First-principles data

Br8 Hf1 Zr1 (P2, #3), point defect Vac_Br^{0} (site 2 of 4), periodic cell with 30 atoms / HSE06@PBE / calculated width of the largest electronic gap close to EF: 2.453 eV / calculated HOMO-LUMO gap: 1.479 eV / total spin moment per cell: 1 Bohr magnetons / largest atomic spin magnetic moment: 0.388 Bohr magnetons
Hf1 O8 Zr3 (Amm2, #38), point defect Li_i^{0}, periodic cell with 24 atoms / mBJ / calculated width of the largest electronic gap close to EF: 4.426 eV / calculated HOMO-LUMO gap: 0.218 eV
La3AgSiS7 (P63) / PBE / calculated width of the largest electronic gap close to EF: 1.970 eV / calculated HOMO-LUMO gap: 1.970 eV
rock-salt zinc oxide (Fm-3m, #225) / mBJ / calculated width of the largest electronic gap close to EF: 2.821 eV / calculated HOMO-LUMO gap: 2.821 eV [expt.: ZnO (P63mc): band gap = 3.2 eV (bulk)]
As2 Ga1 In3 P2 (Pm, #6), point defect Vac_As^{0} (next to 1 Ga and 3 In), periodic cell with 32 atoms / HSE06 / calculated width of the largest electronic gap close to EF: 1.172 eV / calculated HOMO-LUMO gap: 0.000 eV
O2 Sn1 Zn1 (Pm, #6) / PBE / calculated width of the largest electronic gap close to EF: 0.809 eV / calculated HOMO-LUMO gap: 0.809 eV
ZrTiS4 (P21/m) / HSE06 / calculated width of the largest electronic gap close to EF: 1.321 eV / calculated HOMO-LUMO gap: 1.321 eV
zinc-blende SiGe / HSE06 (remark: doubtful: the step to a band edge, which was taken from another method's bands, may not hold here) / calculated width of the largest electronic gap close to EF: 1.313 eV / calculated HOMO-LUMO gap: 1.313 eV [expt.: Si0.5Ge0.5 (alloy, amorphous): optical gap = 1.43 eV (film, hydrogenated a-Si,Ge:H, about 50 at.% Ge, magnetron sputtered, Tauc plot)]